Computed values

Cmc21 ZrGeTe4(010) on R-3 CaSnO3(10-14); r²SCAN+rVV10 with HSE06 band edges; VBO (ZrGeTe4 − CaSnO3): 3.04 eV; CBO (ZrGeTe4 − CaSnO3): -1.12 eV
cubic InSb(110)/tetragonal CaCrO4(100); r²SCAN+rVV10 with HSE06 band edges; VBO (InSb − CaCrO4): 3.48 eV; CBO (InSb − CaCrO4): 0.00 eV
ScPd3 on Si(111); r2SCAN meta-GGA; interface energy per unit area: 0.13 J/m2
rhombohedral ZnTiO3(10-14)/orthorhombic YCrO3(100) junction; r²SCAN+rVV10; W_sep: 2.20 J/m2; shortest nearest-neighbor distance across the interface: 1.93 Å; interface dipole: 0.58 eV
film of crystalline Zr3TaN4 on a-HfO2, interfacial oxygen 2 nm⁻²; r2SCAN meta-GGA (remark: a learned potential made the glass); work function of the separated electrode: 4.628 eV; work per unit area to separate the interface without relaxation: 4.274 J/m2
film of ZnZr on a-Al2O3; r2SCAN meta-GGA (remark: a learned potential made the glass); work function of the separated electrode: 3.597 eV; work per unit area to separate the interface without relaxation: 2.187 J/m2
Ta2C on AlN(10-10); r2SCAN meta-GGA; interface energy per unit area: 2.14 J/m2
Bi in place of Si at the interface of CoSi2(111) on Si(111), type B, 1.95×10¹⁴ per cm²; HSE06 hybrid DFT (remark: the contact is strongly strained; an idealized interface; the same calculation in r2SCAN failed its lab check); relative energy when substituting for Si in the bulk-like region of Si (main interface site = 0): 0.97 eV; relative energy (Si site in the 3rd Si atomic layer vs. main interface site): 0.69 eV; site energy when replacing a host atom in the second silicon atomic layer, with the main interface site taken as zero: 0.00 eV; relative energy (Si site in bulk-like CoSi2 vs. main interface site): 1.91 eV
amorphous-SiO2/mostly crystalline HfO2 interface with an oxide layer of Ba and Ta in a 75:25 ratio; r²SCAN with HSE06's opening (remark: a learned potential made the glass); theoretical VBM-to-CBM gap of the slab: 4.789 eV
VB on c-BN(001); r²SCAN with HSE06 band edges (remark: this method failed its lab check); electron injection barrier: 2.85 eV; hole injection barrier: 2.93 eV
cubic ZnSe(110)/orthorhombic LaOS(111) junction; r²SCAN+rVV10; W_sep: 0.41 J/m2; shortest nearest-neighbor distance across the interface: 2.32 Å; interface dipole: 0.76 eV
cubic ZnFe2O4(110) with a tetragonal FeNi(100) overlayer; r²SCAN+rVV10 with HSE06 band edges (remark: this method failed a lab check: a barrier's change between two metals on one substrate); electron injection barrier: 0.85 eV; hole injection barrier: 2.04 eV
Dy–BeTe(110) interface; r²SCAN with HSE06 band edges (remark: this method failed a lab check: a barrier's change between two contacts on one III–V crystal; this method failed a lab check: a barrier's change between two nitrides or other such compounds on Si or Ge; 4f levels left out); electron injection barrier: 0.36 eV; hole injection barrier: 2.04 eV
Sc–AlAs(001) interface; r²SCAN with HSE06 band edges (remark: this method failed a lab check: a barrier's change between two contacts on one III–V crystal; this method failed a lab check: a barrier's change between two nitrides or other such compounds on Si or Ge); electron injection barrier: 0.44 eV; hole injection barrier: 1.55 eV
As-doped Au at 500 K; r2SCAN meta-GGA; free energy of grain boundary segregation: -0.255 eV; minimum segregation energy: -0.399 eV; volume increase per atom of solute in solid solution: 2.737 Å³
ZrVSi–InAlAs2(001) interface; r²SCAN with HSE06 band edges (remark: this method failed its lab check); electron injection barrier: 0.58 eV; hole injection barrier: 0.78 eV
rhombohedral CuInO2(11-20)/orthorhombic GeSe(100) junction; r²SCAN+rVV10; W_sep: 0.81 J/m2; shortest nearest-neighbor distance across the interface: 2.04 Å; interface dipole: -0.44 eV
cubic BaO(100) with a hexagonal V2AlC(0001) overlayer; r²SCAN+rVV10 with HSE06 band edges (remark: this method failed a lab check: a barrier's change between two metals on one substrate); electron injection barrier: 0.67 eV; hole injection barrier: 2.56 eV
La0.5Bi0.5ScO3/BaTi0.75Ge0.25O3 on La0.5Bi0.5ScO3(001); a dielectric-dependent hybrid+SOC (remark: this method failed a lab check: barrier for electrons); CBO (BaTi0.75Ge0.25O3 − La0.5Bi0.5ScO3): -1.341 eV
RuAl(110)–baddeleyite-structured ZrO2(001) interface; r²SCAN+rVV10; metal–substrate distance: 1.53 Å
orthorhombic CaAg(111)/rhombohedral InGaZnO4(11-20) junction; r²SCAN+rVV10; shortest nearest-neighbor distance across the interface: 2.14 Å; interface dipole: -0.86 eV
Ti3Ga–ZnO(000-1) interface; r2SCAN meta-GGA; interface energy per unit area: -6.27 J/m2
cubic TmIn3(110)/orthorhombic LaCrO3(100) junction; r²SCAN+rVV10; shortest nearest-neighbor distance across the interface: 2.10 Å; interface dipole: 0.06 eV
rhombohedral LaCuO2(01-12)/tetragonal BaTiO3(100); r²SCAN+rVV10 with HSE06 band edges; VBO (LaCuO2 − BaTiO3): 1.41 eV; CBO (LaCuO2 − BaTiO3): 1.94 eV
SiO2(001) (I-42d)/tetragonal SnO2(100) junction; r²SCAN+rVV10; W_sep: 1.33 J/m2; shortest nearest-neighbor distance across the interface: 1.67 Å; interface dipole: -0.05 eV
tetragonal ZnSiAs2(110)/tetragonal AgAlS2(110), fit 2; r²SCAN+rVV10 (remark: this method missed its lab check); VBO (ZnSiAs2 − AgAlS2): 0.89 eV; CBO (ZnSiAs2 − AgAlS2): -0.31 eV
V(110)–zinc blende-structured SiC(110) interface; r²SCAN+rVV10 with HSE06 band edges; electron injection barrier: 0.42 eV
Pt substituting for Sc at the ScSi(010)/Si(001) interface, 0.42×10¹⁴ cm⁻²; r2SCAN meta-GGA (remark: another sort of site lies lower; an idealized interface; this method failed its lab check); bulk-to-interface segregation energy ΔE_seg (ScSi bulk reference): -0.78 eV
cubic NaCl(100)/cubic PbTiO3(100); r²SCAN+rVV10 with HSE06 band edges; VBO (NaCl − PbTiO3): -0.90 eV; CBO (NaCl − PbTiO3): 3.08 eV
orthorhombic InGaN2(110) [wurtzite (10-10)] with a tetragonal TaO2(110) overlayer; r²SCAN+rVV10 with HSE06 band edges (remark: this method failed a lab check: a barrier's change between two metals on one substrate); electron injection barrier: -0.14 eV; hole injection barrier: 1.74 eV
tetragonal Ta5Si3(110)/cubic PaN(110) junction; r²SCAN+rVV10; W_sep: 3.55 J/m2; shortest nearest-neighbor distance across the interface: 2.10 Å; junction contact potential: 1.30 eV
rhombohedral Al2O3(0001)/cubic Ir(111) junction; r²SCAN+rVV10 (remark: an idealized interface; this method failed its lab check); inverse interface capacitance with both electronic and lattice screening: -3.0 m²/F; extra SiO₂-equivalent thickness with electronic and lattice screening: -1.0 Å